Within ωB97X-D3(BJ), gaseous Zr(NHtBu)(OMe)3 (name: (tert-butylamido)trimethoxozirconium) is found to have a charge on the Zr atom from Hirshfeld population analysis (HPA) of 0.80 e, a Hirshfeld charge of the NHtBu ligand of -0.13 e, a q_min (Hirshfeld, one OMe ligand) of -0.23 e and a max. Hirshfeld charge per OMe ligand of -0.21 e.